First-principles data

Q: What does hybrid DFT (HSE06) give for BeZn2CdSeTe3 in No. 8?
A: The elastic Debye temperature is 230.2 K.

Q: What does DFT (r2SCAN) give for Co2AlGe2 in No. 164?
A: The density of states within about 0.2 eV of the Fermi level is 0.374 states/eV per atom.

Q: What does DFT-PBEsol give for WCoGe in Pnma?
A: The volume is 13.1 Å³ per atom.

Q: What does r²SCAN+rVV10 give for a Cu(Fe) center in V2MoFe in No. 123 (1 in every 8 substituted)?
A: The density of states within about 0.4 eV of the Fermi level is 0.690 states/eV per atom.

Task: estimate the HSE03 result for the Ta4Mo3(0001) surface in No. 166 (19.6 Å slab) (remark: doubtful: it includes the strain energy of another functional's geometry).
Answer: surface energy 3.05 J/m²

Task: estimate the SevenNet-l3i5 (machine-learned potential) result for Ba substituting for Sr in Sr2AuCu3Sn4 in C222 (1 in 6).
Answer: substitution energy -0.04 eV

Task: estimate the r²SCAN+rVV10 result for V2Mn3Ru3 in No. 160 (remark: doubtful).
Answer: density of states within about 0.4 eV of the Fermi level 0.840 states/eV per atom, spin polarisation near the Fermi level 8.15 % and largest spin moment on one atom 3.749 μB

Task: estimate the DFT-PBEsol result for a neutral O(i) center in Ni3Sb in No. 223 (32-atom cell, Sb-rich growth conditions).
Answer: formation energy -0.19 eV